bilayer of PtSSe (S-Pt-Se from the bottom) sliding from AbC AbC to AbC BcA stacking, site letters run upward through the stack, cations lowercase and anions uppercase
functional: r2SCAN+rVV10
remark: not checked against measurements
E$_b$ for sliding from AbC BcA stacking: 12.84 meV per unit cell
τ$_{max}$ for interlayer sliding out of AbC AbC stacking: 712 MPa

parallel MgBr$_2$ (top)/ZrSe$_2$ (bottom) bilayer along the AbC AbC → AbC BcA sliding path, atomic planes listed from the bottom, A/B/C for anions, layers strained to share one in-plane unit cell
functional: r2SCAN+rVV10
remark: not checked against measurements
sliding barrier out of AbC AbC stacking: 16.87 meV per unit cell
E$_b$ per area for sliding from AbC AbC stacking order: 1.347 meV/Å^2
E$_b$ for sliding from AbC BcA stacking: 7.68 meV per unit cell
τ$_{max}$ for interlayer sliding out of AbC AbC stacking: 281 MPa